Simulation summary

Formula & Case & Method & Remark & Result \\
\hline
densified a-SiO2 & reaction Si-O + H2O → Si-OH + H-O of one molecule with one Si-O bond, for one representative 1.62 Å Si–O bond, attacked Si coordinated by 4 O, leaving O by 2 Si, Si–O–Si angle 137° & r²SCAN+rVV10 & the glass is a bond-switching model & calculated band gap at Γ of the host cell before the molecule is added 6.13 eV; calculated E_g (supercell, Γ, pre-reaction complex) 5.64 eV \\
amorphous SiBCN with 8% H (modelled as Si28B24N54C8H10) & reaction B-N + HF → B-F + H-N of one molecule with one B-N bond, at one 1.44 Å bond picked for a low transition state, with the attacked B bonded to 3 N, and the leaving N to 1 H, 1 B and 1 Si at angles of 116° and 118° to the bond & PBE0-D3(BJ) on r²SCAN+rVV10 geometries & the glass is a bond-switching model; this glass's gap and easiest reactions may be those of defects; the attacked bond doesn't fully break & calculated Γ-point band gap of the product supercell 3.73 eV \\
amorphous Si3N4 & reaction Si-N + HF → Si-F + H-N of one molecule with one Si-N bond, at one 1.78 Å bond picked for a low transition state, with the attacked Si bonded to 4 N, and the leaving N to 3 Si at angles of 116° and 125° to the bond & PBE0-D3(BJ) on r²SCAN+rVV10 geometries & a learned potential made the glass & calculated band gap at Γ of the host cell before the molecule is added 4.89 eV; calculated E_g (supercell, Γ, pre-reaction complex) 4.80 eV \\
InGaZnO4 (amorphous) & reaction Zn-O + HF → Zn-F + H-O of one molecule with one Zn-O bond, one representative 2.08 Å bond forming angles of 86°, 110° and 116° at O, with 5 O ligands on the attacked Zn and 3 Zn and 1 In on the leaving O & PBE0-D3(BJ) on r²SCAN+rVV10 geometries & a learned potential made the glass; the molecule falls apart with no barrier & calculated Γ-point band gap of the product supercell 3.38 eV \\
Si32C16O48H32 model of organosilicate glass (SiCOH) in which one bridge in four is CH2 & reaction Si-C + HF → Si-F + H-C of one molecule with one Si-C bond, representative scissile bond of 1.85 Å, attacked Si center bearing 2 O and 2 C, departing C bearing 2 H and 2 Si, angled 105°, 109° and 118° from that bond & PBE0-D3(BJ) on r²SCAN+rVV10 geometries & the glass is a bond-switching model & calculated band gap at Γ of the host cell before the molecule is added 7.01 eV; calculated E_g (supercell, Γ, pre-reaction complex) 7.03 eV; calculated Γ-point band gap of the cell at the transition state 7.02 eV; calculated Γ-point band gap of the product supercell 6.93 eV \\
La2Si2O7 (amorphous) & reaction La-O + HF → La-F + H-O of one molecule with one La-O bond, one site selected for a low-lying transition state and product, d(La–O) = 2.36 Å, ∠La–O–La = 109° and 110° involving this bond, attacked La with 7 O neighbors, leaving O with 3 La & PBE0-D3(BJ) on r²SCAN+rVV10 geometries & a learned potential made the glass; the molecule falls apart with no barrier; the attacked bond doesn't fully break & calculated Γ-point band gap of the product supercell 6.84 eV \\
MgSiO3 (amorphous) & reaction Si-O + HF → Si-F + H-O of one molecule with one Si-O bond, at one 1.65 Å bond of the attacked SiO4 unit, selected for low transition-state energy, the leaving O bound to 1 Si and 2 Mg at 93° and 113° from the bond & PBE0-D3(BJ) on r²SCAN+rVV10 geometries & a learned potential made the glass & calculated band gap at Γ of the host cell before the molecule is added 6.43 eV \\
phosphosilicate glass (P/Si molar ratio 0.125, simulated as Si32P4O74) & reaction Si-O + HF → Si-F + H-O of one molecule with one Si-O bond, for one representative 1.6 Å Si–O bond, attacked Si coordinated by 4 O, leaving O by 2 Si, Si–O–Si angle 156° & r²SCAN+rVV10 & the glass is a bond-switching model & calculated band gap at Γ of the host cell before the molecule is added 5.77 eV; calculated E_g (supercell, Γ, pre-reaction complex) 5.79 eV; calculated Γ-point band gap of the cell at the transition state 5.72 eV; calculated Γ-point band gap of the product supercell 5.71 eV \\
hydrogenated amorphous silicon (a-Si:H) containing 10% hydrogen (H12Si108 supercell) & reaction Si-H + HF → Si-F + H2 of one molecule with one Si-H bond, at one 1.49 Å bond picked as typical, with the attacked Si bonded to 2 H and 2 Si, and the leaving H to 1 Si & PBE0-D3(BJ) on r²SCAN+rVV10 geometries & a learned potential made the glass & calculated band gap at Γ of the host cell before the molecule is added 2.44 eV; calculated E_g (supercell, Γ, pre-reaction complex) 2.42 eV; calculated Γ-point band gap of the cell at the transition state 2.42 eV; calculated Γ-point band gap of the product supercell 2.43 eV \\
amorphous SiOCN with 11% H (modelled as Si40O40N18C10H14) & reaction Si-O + H2O → Si-OH + H-O of one molecule with one Si-O bond, at one 1.62 Å bond picked as typical, with the attacked Si bonded to 3 O and 1 N, and the leaving O to 2 Si at an angle of 120° to the bond & PBE0-D3(BJ) on r²SCAN+rVV10 geometries & the glass is a bond-switching model & calculated band gap at Γ of the host cell before the molecule is added 6.67 eV; calculated E_g (supercell, Γ, pre-reaction complex) 6.71 eV \\
amorphous Si4O5N2 & reaction Si-N + NH3 → Si-NH2 + H-N of one molecule with one Si-N bond, at one 1.76 Å bond picked as typical, with the attacked Si bonded to 3 O and 1 N, and the leaving N to 3 Si at angles of 111° and 119° to the bond & PBE0-D3(BJ) on r²SCAN+rVV10 geometries & a learned potential made the glass; a higher saddle may lie on the way & calculated Γ-point band gap of the cell at the transition state 5.79 eV \\
amorphous silicon nitride with excess silicon and 13 at.% incorporated H (SiN:H, simulated as Si52N56H16) & reaction Si-H + H2O → Si-OH + H2 of one molecule with one Si-H bond, one site selected as typical, initial bond length 1.48 Å, attacked Si linked to 1 H and 3 N, leaving-group H to 1 Si & r²SCAN+rVV10 & the glass is a bond-switching model & calculated band gap at Γ of the host cell before the molecule is added 2.51 eV; calculated E_g (supercell, Γ, pre-reaction complex) 2.49 eV; calculated Γ-point band gap of the cell at the transition state 2.50 eV; calculated Γ-point band gap of the product supercell 2.54 eV \\
Si36N22C28H54 model of a-SiCN:H at 39 at% H & reaction Si-H + HCl → Si-Cl + H2 of one molecule with one Si-H bond, r(Si–H) = 1.5 Å, one bond selected for low E_TS, attacked Si CN = 1 (H) + 2 (N) + 1 (C), leaving H CN = 1 (Si) & PBE0-D3(BJ) on r²SCAN+rVV10 geometries & the glass is a bond-switching model & calculated band gap at Γ of the host cell before the molecule is added 5.46 eV; calculated E_g (supercell, Γ, pre-reaction complex) 5.48 eV; calculated Γ-point band gap of the cell at the transition state 5.48 eV; calculated Γ-point band gap of the product supercell 5.46 eV \\
borophosphosilicate glass with three B and two P to 14 Si (modelled as Si28B6P4O75) & reaction B-O + NH3 → B-NH2 + H-O of one molecule with one B-O bond, at one 1.35 Å bond picked as typical, with the attacked B bonded to 3 O, and the leaving O to 1 B and 1 Si at an angle of 149° to the bond & r²SCAN+rVV10 & the glass is a bond-switching model & calculated band gap at Γ of the host cell before the molecule is added 5.71 eV; calculated E_g (supercell, Γ, pre-reaction complex) 5.56 eV; calculated Γ-point band gap of the cell at the transition state 5.71 eV; calculated Γ-point band gap of the product supercell 5.11 eV \\
amorphous Si2N2O & reaction Si-O + HF → Si-F + H-O of one molecule with one Si-O bond, at one 1.68 Å bond picked for a low product, with the attacked Si bonded to 3 O and 1 N, and the leaving O to 2 Si at an angle of 89° to the bond & PBE0-D3(BJ) on r²SCAN+rVV10 geometries & a learned potential made the glass; the molecule splits at another bond first & calculated Γ-point band gap of the product supercell 4.98 eV \\
Hf2Si2O5N2 (amorphous) & reaction Hf-N + NH3 → Hf-NH2 + H-N of one molecule with one Hf-N bond, at one 2.01 Å bond picked for a low transition state and for a low product, with the attacked Hf bonded to 4 O and 2 N, and the leaving N to 2 Si and 1 Hf at angles of 121° and 138° to the bond & PBE0-D3(BJ) on r²SCAN+rVV10 geometries & a learned potential made the glass & calculated band gap at Γ of the host cell before the molecule is added 4.85 eV; calculated E_g (supercell, Γ, pre-reaction complex) 4.95 eV \\
Al2O3 (amorphous) & reaction Al-O + NH3 → Al-NH2 + H-O of one molecule with one Al-O bond, representative scissile bond of 1.82 Å, attacked Al center 5-fold coordinated by O, departing O 3-fold by Al, angled 118° and 132° from that bond & PBE0-D3(BJ) on r²SCAN+rVV10 geometries & a learned potential made the glass; the attacked bond doesn't fully break & calculated Γ-point band gap of the cell at the transition state 5.95 eV; calculated Γ-point band gap of the product supercell 5.83 eV \\
ZrO2 (amorphous) & reaction Zr-O + H2 → Zr-H + H-O of one molecule with one Zr-O bond, representative scissile bond of 2.13 Å, attacked Zr center 6-fold coordinated by O, departing O 3-fold by Zr, angled 110° and 143° from that bond & PBE0-D3(BJ) on r²SCAN+rVV10 geometries & a learned potential made the glass & calculated band gap at Γ of the host cell before the molecule is added 6.01 eV; calculated E_g (supercell, Γ, pre-reaction complex) 5.78 eV \\
Si22C22O33H66 model of organosilicate glass (SiCOH) with a methyl-to-silicon ratio of 1 & reaction Si-O + H2O → Si-OH + H-O of one molecule with one Si-O bond, site selected as typical, Si–O distance 1.63 Å, first shell of 3 O and 1 C for the attacked Si and 2 Si for the leaving O, Si–O–Si = 148° & PBE0-D3(BJ) on r²SCAN+rVV10 geometries & the glass is a bond-switching model & calculated band gap at Γ of the host cell before the molecule is added 7.66 eV; calculated E_g (supercell, Γ, pre-reaction complex) 7.60 eV; calculated Γ-point band gap of the cell at the transition state 7.53 eV; calculated Γ-point band gap of the product supercell 7.66 eV \\
AlN (amorphous) & reaction Al-N + NH3 → Al-NH2 + H-N of one molecule with one Al-N bond, at one representative 1.9 Å Al–N bond, attacked Al coordinated by 4 N, leaving N by 4 Al at 112°, 116° and 121° to that bond & PBE0-D3(BJ) on r²SCAN+rVV10 geometries & a learned potential made the glass & calculated band gap at Γ of the host cell before the molecule is added 4.45 eV; calculated E_g (supercell, Γ, pre-reaction complex) 4.40 eV \\
Si46N32C26H28 model of a-SiCN:H at 21 at% H & reaction Si-C + NH3 → Si-NH2 + H-C of one molecule with one Si-C bond, attack at Si with 2 N and 2 C nearest neighbors, breaking a typical 1.91 Å bond to C, which has 4 Si neighbors and bond angles of 98°, 118° and 137° with that bond & r²SCAN+rVV10 & the glass is a bond-switching model; this glass's gap and easiest reactions may be those of defects & calculated band gap at Γ of the host cell before the molecule is added 1.75 eV; calculated E_g (supercell, Γ, pre-reaction complex) 1.76 eV; calculated Γ-point band gap of the cell at the transition state 1.64 eV; calculated Γ-point band gap of the product supercell 1.91 eV \\
amorphous GeS2 & reaction Ge-S + HF → Ge-F + H-S of one molecule with one Ge-S bond, at one 2.14 Å bond picked for a low product, with the attacked Ge bonded to 3 S, and the leaving S to 2 Ge at an angle of 100° to the bond & r²SCAN+rVV10 & a learned potential made the glass; the molecule splits at another bond first; the attacked bond doesn't fully break & calculated Γ-point band gap of the product supercell 1.73 eV \\
HfSiO4 (amorphous) & reaction Hf-O + H2O → Hf-OH + H-O of one molecule with one Hf-O bond, at a representative 1.98 Å Hf–O bond, with the attacked Hf coordinated by 6 O, and the leaving O by 1 Si and 1 Hf at 134° to that bond & PBE0-D3(BJ) on r²SCAN+rVV10 geometries & a learned potential made the glass; the attacked bond doesn't fully break & calculated Γ-point band gap of the cell at the transition state 6.52 eV; calculated Γ-point band gap of the product supercell 6.56 eV \\
Y2O3 (amorphous) & reaction Y-O + H2O → Y-OH + H-O of one molecule with one Y-O bond, one Y–O bond (3.91 Å, chosen for a low saddle-point energy), Y under attack 5-fold coordinated by O, leaving O 3-fold by Y at 81°, 89° and 136° to the bond & PBE0-D3(BJ) on r²SCAN+rVV10 geometries & a learned potential made the glass & calculated band gap at Γ of the host cell before the molecule is added 5.98 eV \\